Simulation summary

With HSE06 on r²SCAN geometries, we obtain for substitutional C on the Si site at the 30° Shockley partial dislocation in elemental silicon (Si) (Fd-3m) (Burgers vector 1/6⟨112⟩, line along ⟨110⟩, glide plane (111), core structure: glide set, with its core atoms paired along the line, one defect per 15.4 Å of line) (remark: not checked against measurements) a lowest-formation-energy charge state in the dislocation core, EF at midgap of 0.00 e and a lowest-formation-energy charge state in the bulk crystal, EF at midgap of 0.00 e.